- amorphous oxide of In and Zn in the atomic ratio 2:1, O atom (neighbours Zn at 1.87 Å (which has 4 O), Zn at 1.90 Å (4 O), Zn at 1.92 Å (4 O); 3.44 Å from the defect) at an O vacancy holding one H (charge -1; as H on metal; the missing O was bonded to 3 In; nearest metals In at 1.8 Å, In at 2.0 Å, In at 3.0 Å, In at 3.5 Å and Zn at 3.5 Å): r²SCAN (remark: such values missed their lab check; a learned potential made the glass; it may ionize in a larger cell; metals trap two of the electrons, and in HSE06 such forms are almost never as stable as charge +1; includes a lasting rearrangement of the glass) quadrupole coupling C_Q of ¹⁷O 4.45 MHz, field-gradient asymmetry η 0.63
- amorphous oxide of In and Ga in the atomic ratio 2:1, O atom (bonded to 2 In and 1 Ga at 1.86 to 2.15 Å), defect-free, melt-quenched sample 5: r²SCAN with semicore states (remark: such values missed their lab check; a learned potential made the glass) quadrupole coupling C_Q of ¹⁷O 5.34 MHz
- a-In–Ga–Zn–O with cation ratio In:Ga:Zn = 3:1:1, O atom (bonded to 1 In and 2 Ga; 2.73 Å from the defect) at an O vacancy with one H 3.4 Å away (charge -1; as H on metal; the missing O was bonded to 2 In, 1 Ga and 1 Zn; the metals nearest to the vacant site are In at 1.9 Å, In at 1.9 Å, In at 2.5 Å, Zn at 2.5 Å and Ga at 3.3 Å): HSE06 on r²SCAN geometries (remark: such values missed their lab check; a learned potential made the glass; metals trap two of the electrons, and in HSE06 such forms are almost never as stable as charge +1) quadrupole coupling C_Q of ¹⁷O 5.29 MHz
- a-In–Ga–Zn–O with cation ratio In:Ga:Zn = 4:1:1, O atom (bonded to 2 In and 2 Ga; 2.88 Å from the defect) at interstitial H (charge -1; as a hydroxyl; nearest metals Zn at 2.4 Å, In at 2.7 Å, In at 3.1 Å, Ga at 3.1 Å and Ga at 3.2 Å): r²SCAN (remark: such values missed their lab check; a learned potential made the glass; it may ionize in a larger cell; metals trap two of the electrons, and in HSE06 such forms are almost never as stable as charge +1; includes a lasting rearrangement of the glass) quadrupole coupling C_Q of ¹⁷O -3.50 MHz, field-gradient asymmetry η 0.51
- a-In–Ga–Zn–O with cation ratio In:Ga:Zn = 3:2:1, O atom (bonded to 1 In and 3 Ga; to 3 Ga without the defect; 2.56 Å from the defect) at interstitial H (charge +1; as a hydroxyl; nearest metals Ga at 2.4 Å, Ga at 2.6 Å, Ga at 2.6 Å, In at 2.6 Å and In at 2.9 Å): HSE06 on r²SCAN geometries (remark: such values missed their lab check; a learned potential made the glass) quadrupole coupling C_Q of ¹⁷O 4.04 MHz
- amorphous oxide of Ga and Zn in the atomic ratio 1:1, O atom (bonded to 1 Ga and 3 Zn; 3.77 Å from the defect) at interstitial H (charge -1; as a hydroxyl; nearest metals Ga at 2.4 Å, Zn at 2.5 Å, Zn at 2.5 Å, Ga at 2.8 Å and Ga at 3.0 Å): r²SCAN (remark: such values missed their lab check; a learned potential made the glass; metals trap two of the electrons) quadrupole coupling C_Q of ¹⁷O -1.68 MHz, field-gradient asymmetry η 0.84
- amorphous oxide of Ga and Zn in the atomic ratio 2:1, O atom (bonded to 2 Ga and 1 Zn at 1.85 to 1.99 Å), defect-free, melt-quenched sample 5: LAK on r²SCAN geometries (remark: such values missed their lab check; a learned potential made the glass) quadrupole coupling C_Q of ¹⁷O 5.38 MHz
- amorphous oxide of In and Zn in the atomic ratio 1:1, O atom (bonded to 4 In; 3.69 Å from the defect) at an O vacancy holding two H (charge +2; as one H on metal and a hydroxyl; the missing O was bonded to 2 In and 2 Zn; nearest metals Zn at 1.9 Å, In at 2.1 Å, Zn at 2.6 Å, In at 3.0 Å and In at 3.6 Å): LAK on r²SCAN geometries (remark: such values missed their lab check; a learned potential made the glass) quadrupole coupling C_Q of ¹⁷O -2.32 MHz
- amorphous oxide of In and Zn in the atomic ratio 5:1, O atom (bonded to 3 In and 1 Zn; 3.88 Å from the defect) at an O vacancy with one H 4.1 Å away (charge +1; as H on metal; the missing O was bonded to 4 In; the metals nearest to the vacant site are In at 2.2 Å, In at 2.3 Å, In at 2.5 Å, In at 2.7 Å and Zn at 2.9 Å): r²SCAN (remark: such values missed their lab check; a learned potential made the glass; the sign means little, as η is near 1) quadrupole coupling C_Q of ¹⁷O 2.52 MHz, field-gradient asymmetry η 0.97
- a-In–Ga–Zn–O with cation ratio In:Ga:Zn = 2:1:1, O atom (neighbours Ga at 1.80 Å (which has 4 O), Ga at 1.89 Å (5 O), In at 2.13 Å (6 O); 3.46 Å from the defect) at an O vacancy holding one H (charge +1; as H on metal; the missing O was bonded to 1 In, 2 Ga and 1 Zn; nearest metals Ga at 1.8 Å, Zn at 1.8 Å, In at 2.2 Å, Ga at 2.9 Å and In at 3.7 Å): r²SCAN (remark: such values missed their lab check; a learned potential made the glass) quadrupole coupling C_Q of ¹⁷O 4.41 MHz, field-gradient asymmetry η 0.59
- amorphous oxide of Ga and Zn in the atomic ratio 5:1, O atom (bonded to 2 Ga and 1 Zn at 1.82 to 1.99 Å), defect-free, melt-quenched sample 5: r²SCAN with semicore states (remark: such values missed their lab check; a learned potential made the glass) quadrupole coupling C_Q of ¹⁷O 5.58 MHz
- amorphous oxide of In and Ga in the atomic ratio 1:5, O atom (bonded to 3 Ga; 3.16 Å from the defect) at an O vacancy (charge 0; the missing O was bonded to 3 Ga; nearest metals Ga at 1.5 Å, Ga at 1.6 Å, Ga at 2.3 Å, In at 3.5 Å and Ga at 3.7 Å): LAK on r²SCAN geometries (remark: such values missed their lab check; a learned potential made the glass) quadrupole coupling C_Q of ¹⁷O 4.40 MHz
- amorphous oxide of Ga and Zn in the atomic ratio 1:2, O atom (bonded to 4 Zn; 3.13 Å from the defect) at interstitial H (charge -1; as a hydroxyl; nearest metals Zn at 2.3 Å, Zn at 2.4 Å, Zn at 2.4 Å, Zn at 2.7 Å and Ga at 2.9 Å): r²SCAN (remark: such values missed their lab check; a learned potential made the glass; it may ionize in a larger cell; metals trap two of the electrons, and in HSE06 such forms are almost never as stable as charge +1; includes a lasting rearrangement of the glass) quadrupole coupling C_Q of ¹⁷O 2.13 MHz, field-gradient asymmetry η 0.83
- amorphous oxide of In and Ga in the atomic ratio 1:2, O atom (bonded to 1 In and 2 Ga; 3.84 Å from the defect) at an O vacancy holding one H (charge +1; as H on metal; the missing O was bonded to 2 Ga; nearest metals Ga at 1.8 Å, Ga at 2.0 Å, Ga at 2.7 Å, In at 3.3 Å and In at 3.6 Å): r²SCAN (remark: such values missed their lab check; a learned potential made the glass) quadrupole coupling C_Q of ¹⁷O 5.17 MHz, field-gradient asymmetry η 0.52
- a-In–Ga–Zn–O with cation ratio In:Ga:Zn = 10:1:1, O atom (bonded to 2 In, 1 Ga and 1 Zn; 3.57 Å from the defect) at an O vacancy holding two H (charge +2; as one H on metal and a hydroxyl; the missing O was bonded to 2 In and 1 Ga; nearest metals Ga at 1.8 Å, In at 2.0 Å, In at 2.3 Å, In at 3.2 Å and In at 3.5 Å): LAK on r²SCAN geometries (remark: such values missed their lab check; a learned potential made the glass) quadrupole coupling C_Q of ¹⁷O 3.11 MHz
- amorphous In-Zn oxide (In:Zn = 1:2), O atom (bonded to 4 In; 2.73 Å from the defect) at interstitial H (charge -1; as a hydroxyl; nearest metals Zn at 2.4 Å, Zn at 2.4 Å, In at 2.6 Å, In at 2.7 Å and Zn at 2.7 Å): LAK on r²SCAN geometries (remark: such values missed their lab check; a learned potential made the glass; it may ionize in a larger cell; metals trap two of the electrons, and in HSE06 such forms are almost never as stable as charge +1; includes a lasting rearrangement of the glass) quadrupole coupling C_Q of ¹⁷O -3.13 MHz
- a-In–Ga–Zn–O with cation ratio In:Ga:Zn = 5:1:3, O atom (bonded to 2 In and 1 Ga at 1.87 to 2.13 Å), defect-free, melt-quenched sample 5: LAK on r²SCAN geometries (remark: such values missed their lab check; a learned potential made the glass) quadrupole coupling C_Q of ¹⁷O 4.42 MHz
- amorphous oxide of In and Ga in the atomic ratio 1:1, O atom (bonded to 3 In at 2.02 to 2.22 Å), defect-free, melt-quenched sample 5: LAK on r²SCAN geometries (remark: such values missed their lab check; a learned potential made the glass) quadrupole coupling C_Q of ¹⁷O 3.03 MHz
- a-In–Ga–Zn–O with cation ratio In:Ga:Zn = 1:3:6, O atom (bonded to 3 Ga; 3.57 Å from the defect) at an O vacancy (charge 0; the missing O was bonded to 1 In, 1 Ga and 2 Zn; nearest metals Zn at 1.6 Å, Zn at 1.7 Å, In at 2.2 Å, Ga at 2.4 Å and Zn at 2.8 Å): HSE06 on r²SCAN geometries (remark: such values missed their lab check; a learned potential made the glass) quadrupole coupling C_Q of ¹⁷O 4.65 MHz
- a-In–Ga–Zn–O with cation ratio In:Ga:Zn = 1:2:1, O atom (bonded to 3 Ga; 2.24 Å from the defect) at interstitial H (charge -1; as a hydroxyl; nearest metals Ga at 2.5 Å, In at 2.7 Å, In at 3.0 Å, Ga at 3.1 Å and Zn at 3.1 Å): LAK on r²SCAN geometries (remark: such values missed their lab check; a learned potential made the glass; it may ionize in a larger cell; metals trap two of the electrons, and in HSE06 such forms are almost never as stable as charge +1) quadrupole coupling C_Q of ¹⁷O 3.04 MHz
- a-In–Ga–Zn–O with cation ratio In:Ga:Zn = 1:4:1, O atom (bonded to 3 Ga; 2.83 Å from the defect) at an O vacancy holding two H (charge +2; as one H on metal and a hydroxyl; the missing O was bonded to 1 In, 1 Ga and 1 Zn; nearest metals Ga at 2.0 Å, In at 2.2 Å, Zn at 2.2 Å, Ga at 3.2 Å and Ga at 3.8 Å): r²SCAN (remark: such values missed their lab check; a learned potential made the glass) quadrupole coupling C_Q of ¹⁷O 5.42 MHz, field-gradient asymmetry η 0.24
- amorphous In-Ga oxide (In:Ga = 3:1), O atom (bonded to 2 In and 1 Ga at 1.88 to 2.14 Å), defect-free, quenched sample 6: r²SCAN with semicore states (remark: such values missed their lab check; a learned potential made the glass) quadrupole coupling C_Q of ¹⁷O 4.62 MHz
- a-In–Ga–Zn–O with cation ratio In:Ga:Zn = 2:3:1, O atom (bonded to 2 In and 1 Ga; 1.71 Å from the defect) at an O vacancy (charge +2; the missing O was bonded to 2 In and 2 Ga; nearest metals Ga at 2.1 Å, In at 2.3 Å, Ga at 2.4 Å, In at 2.7 Å and Ga at 3.3 Å): r²SCAN (remark: such values missed their lab check; a learned potential made the glass) quadrupole coupling C_Q of ¹⁷O 4.29 MHz, field-gradient asymmetry η 0.65
- amorphous In-Ga-Zn oxide (In:Ga:Zn = 2:1:2), O atom (neighbours Ga at 1.87 Å (which has 5 O), Zn at 1.88 Å (4 O), Zn at 1.90 Å (5 O); 3.7 Å from the defect) at an O vacancy holding one H (charge +1; as H on metal; the missing O was bonded to 1 In and 3 Zn; nearest metals Zn at 1.9 Å, Zn at 2.3 Å, Zn at 2.5 Å, In at 2.8 Å and Zn at 3.8 Å): LAK on r²SCAN geometries (remark: such values missed their lab check; a learned potential made the glass) quadrupole coupling C_Q of ¹⁷O 4.01 MHz, field-gradient asymmetry η 0.40